## TaP (110) surface (space group #109), slab thickness = 8.2 Å
PBEsol results
γ_surf: 2.6 J/m^2